DFT results

## Cu2BrCl3 (Pm)
optB88-vdW results
density of states within about 0.4 eV of the Fermi level: 0.815 states/eV per atom
largest spin moment on one atom: 0.001 μB

## lutetium palladium silicide LuPd2Si2 (I4/mmm), Cu(Pd) center, 1 of 10 replaced
PBEsol results
density of states within about 0.4 eV of the Fermi level: 0.455 states/eV per atom

## ruthenium iridium oxide RuIr3O8 (R-3), v(Ir)× center, 24 atoms per supercell
vdW-DF2 results
density of states within about 0.4 eV of the Fermi level: 0.572 states/eV per atom

## hafnium niobium carbide HfNb5C4 (P-1), Hf(Nb)× center (site 1 of 3), 30 atoms per supercell
r2SCAN+SOC results
density of states within about 0.4 eV of the Fermi level: 0.414 states/eV per atom

## Co2Pd7Ni5 intermetallic (P3m1), Ag(Ni) center (site 5 of 5), Ag doping level: 6.67%
r2SCAN results
density of states within about 0.4 eV of the Fermi level: 1.028 states/eV per atom
spin polarisation near the Fermi level: -63.83 %
net spin moment of the cell: 30.08 μB
largest spin moment on one atom: 2.214 μB

## B2 RuV (Pm-3m), Zn(V) center, 1 of 16 replaced
optB88-vdW results
density of states within about 0.4 eV of the Fermi level: 1.377 states/eV per atom

## Ta11Nb intermetallic (Cmmm), Pb(Ta) center (site 2 of 5), Pb doping level: 4.55%
PBEsol results
density of states within about 0.4 eV of the Fermi level: 1.076 states/eV per atom

## YIr6Ge3Si (P-6m2), neutral Ir vacancy (12-fold site), 33-atom cell
PBEsol results
density of states within about 0.4 eV of the Fermi level: 0.371 states/eV per atom

## strontium gold zinc germanide SrAuZn2Ge (Fmm2)
rev-vdW-DF2+U results
density of states within about 0.4 eV of the Fermi level: 0.317 states/eV per atom

## barium ruthenium zinc oxide Ba3Ru2ZnO9 (P-3m1), v(Ru)× center, 30 atoms per supercell
WC results
density of states within about 0.4 eV of the Fermi level: 0.649 states/eV per atom

## titanium niobium aluminum carbide Ti3Nb2Al2C3 (R-3m), v(C)× center (next to 3 Nb and 3 Ti), 40 atoms per supercell
r2SCAN+D3(BJ) results
density of states within about 0.4 eV of the Fermi level: 0.380 states/eV per atom

## Ba5InGa2 intermetallic (I4/mcm), Ga(In)× center, 32 atoms per supercell
r2SCAN+SOC results
density of states within about 0.4 eV of the Fermi level: 1.020 states/eV per atom

## Y6GeTe3Se2 (C2/m)
r2SCAN+SOC results
density of states within about 0.4 eV of the Fermi level: 0.394 states/eV per atom

## 1T-niobium disulfide, Ge(S) center, 1 of 18 replaced
HISS results
density of states within about 0.4 eV of the Fermi level: 0.409 states/eV per atom

## scandium tin oxide Sc3SnO (Pm-3m), H(O) center, 1 of 8 replaced
r2SCAN+D3(BJ)-ATM results
density of states within about 0.4 eV of the Fermi level: 0.838 states/eV per atom

## Fe5Al3 intermetallic (Im-3m)
LDA results
density of states within about 0.4 eV of the Fermi level: 1.246 states/eV per atom
spin polarisation near the Fermi level: -29.03 %
largest spin moment on one atom: 2.223 μB

## MoWSi4C6 (P3m1)
PBEsol results
density of states within about 0.4 eV of the Fermi level: 0.321 states/eV per atom

## Zr2N2Te (P-3m1)
SCAN+rVV10 results
density of states within about 0.4 eV of the Fermi level: 0.109 states/eV per atom

## calcium silver zinc silicide CaAgZnSi2 (I-4m2)
HSE06 results
density of states within about 0.4 eV of the Fermi level: 0.160 states/eV per atom

## Ca3In4Ge2 (P31m), neutral Ge interstitial, 27-atom cell
HSE12 results
density of states within about 0.4 eV of the Fermi level: 0.281 states/eV per atom

## Ti2PtPd intermetallic (Cmmm)
LDA results
density of states within about 0.4 eV of the Fermi level: 1.107 states/eV per atom

## MoAs2 (C2/m), Ca substituting for Mo, 25% Ca
r2SCAN+SOC results
density of states within about 0.4 eV of the Fermi level: 0.290 states/eV per atom

## Ni2Sr2As2N (C2/m)
PBEsol results
density of states within about 0.4 eV of the Fermi level: 0.612 states/eV per atom

## Sr3Cu2AgZn3 intermetallic (P-62c)
LDA results
density of states within about 0.4 eV of the Fermi level: 0.593 states/eV per atom

## Ta3NbW8 intermetallic (P3m1), v(W)× center (site 1 of 8), 36 atoms per supercell
r2SCAN results
density of states within about 0.4 eV of the Fermi level: 0.565 states/eV per atom

## Ca3Au8Sn3 intermetallic (P-1), O(i)× center, 28 atoms per supercell
PBEsol results
density of states within about 0.4 eV of the Fermi level: 0.359 states/eV per atom

## MnAu12Ag3 intermetallic (P4/mmm)
vdW-DF2 results
remark: doubtful
density of states within about 0.4 eV of the Fermi level: 0.339 states/eV per atom

## Ir3Co intermetallic (Pmmm), Ru(Co) center, Ru doping level: 25%
WC results
density of states within about 0.4 eV of the Fermi level: 1.087 states/eV per atom
spin polarisation near the Fermi level: -2.37 %
net spin moment of the cell: 2.297 μB
largest spin moment on one atom: 1.097 μB

## barium platinum copper antimonide Ba2PtCuSb2 (P-6m2), Ge(Sb) center (next to 3 Pt), 1 of 8 replaced
r2SCAN+rVV10+SOC results
density of states within about 0.4 eV of the Fermi level: 0.358 states/eV per atom

## V6GeSb (Pm-3)
HSEsol results
density of states within about 0.4 eV of the Fermi level: 0.675 states/eV per atom

## Cu3AsS4 (I-42m), O substituting for S, 1 in 16
HSE06 results
density of states within about 0.4 eV of the Fermi level: 0.013 states/eV per atom

## MAX-phase GaMo2C, In(Mo) center, 1 of 16 replaced
r2SCAN results
density of states within about 0.4 eV of the Fermi level: 0.545 states/eV per atom